Cr2(CN2)3 (R-3c); r2SCAN; largest site-resolved magnetic moment: 2.48 Bohr magnetons; saturation magnetisation μ_0M_s: 0.57 T; energy by which FM order is favored over the best competing order: 21 meV per magnetic atom